First-principles data

O-site Cl dopant in a-Ga<sub>2</sub>O<sub>3</sub>, O site originally coordinated by three Ga atoms at 1.81, 1.89 and 1.90 Å by HISS (remark: a learned potential made the glass; not checked against measurements; one site in one model; one of its charges may have a lower form; the ion has left its site, so it's more like an interstitial near a neutral vacancy; includes a lasting rearrangement of the glass) -> E<sub>c</sub> − ε(+/-) 0.50 eV
an interstitial O2 molecule in amorphous In-Ga-Zn oxide (In:Ga:Zn = 2:1:3), at a site beside a void where it rests at charge 0 as a triplet O2 molecule, with O bonded to no metal, and O bonded to Zn at 2.39 Å by DD-PBE0 (remark: a learned potential made the glass; not checked against measurements, and a related check on crystals missed; one site in one model; includes a lasting rearrangement of the glass) -> E<sub>c</sub> − ε(0/2-) 1.10 eV, E<sub>c</sub> − ε(0/-) 1.15 eV, E<sub>c</sub> − ε(-/2-) 1.06 eV
oxygen interstitial defect in amorphous In-Ga-Zn oxide of metal composition In:Ga:Zn = 1:2:1, at a site where it rests at charge 0 as a peroxide ion, with O bonded to Ga at 1.93 Å, Zn at 1.99 Å, and O bonded to Ga at 1.84 Å by HSE06 (remark: a learned potential made the glass; not checked against measurements, and a related check on crystals missed; the RPA puts such levels lower in energy; one site in one model) -> E<sub>c</sub> − ε(0/2-) 1.17 eV
Si2ON2 (space group Cmc21), interstitial P by DD-RSH-CAM (remark: a lower state may be missing; the host's gap may be too wide; this method missed its lab check) -> E<sub>c</sub> − ε(-/3-) 1.77 eV